{"formula": "CaAgPb2", "sg": "P4/nmm", "xc": "SOGGA", "remark": "doubtful", "density of states within about 0.2 eV of the Fermi level [states/eV per atom]": 0.541}